First-principles data

B1 indium antimonide by Boltzmann equation in r2SCAN+rVV10 → mode-averaged phonon linewidth normalized by frequency at 300 K in r2SCAN with van der Waals corrections 4.8 %
orthorhombic Tl2Zn3Te4 (space group No. 72), temperature: 300 by Boltzmann equation in r2SCAN+rVV10 → mode-averaged phonon linewidth normalized by frequency at 300 K in r2SCAN with van der Waals corrections 15.7 %
Hg2TeI2 (space group P212121), temperature: 300 by Boltzmann equation in r2SCAN+rVV10 → mode-averaged phonon linewidth normalized by frequency at 300 K in r2SCAN with van der Waals corrections 23.0 %
trigonal Al2WSiON4 (space group No. 156), temperature: 300 by Boltzmann equation in r2SCAN+rVV10 → mode-averaged phonon linewidth normalized by frequency at 300 K in r2SCAN with van der Waals corrections 0.2 %, wave-like tunneling fraction of the lattice thermal conductivity at 300 K from the Boltzmann transport equation with r2SCAN 0.05 %
tetragonal Zn3AsP (space group No. 142), temperature: 300 by Boltzmann equation in r2SCAN+rVV10 → mode-averaged phonon linewidth normalized by frequency at 300 K in r2SCAN with van der Waals corrections 19.9 %
Sr11GaBi6Sb3 (space group Iba2), temperature: 300 by Boltzmann equation in r2SCAN+rVV10 → mode-averaged phonon linewidth normalized by frequency at 300 K in r2SCAN with van der Waals corrections 2.1 %, off-diagonal share of the phonon thermal conductivity at 300 K (r2SCAN including dispersion interactions) 32 %
CsSrAsSe4 (space group P212121) by Boltzmann equation in r2SCAN+rVV10 → mode-averaged phonon linewidth normalized by frequency at 300 K in r2SCAN with van der Waals corrections 25.9 %
monoclinic K2Cd2Te3 (space group No. 15), temperature: 300 by Boltzmann equation in r2SCAN+rVV10 → mode-averaged phonon linewidth normalized by frequency at 300 K in r2SCAN with van der Waals corrections 10.4 %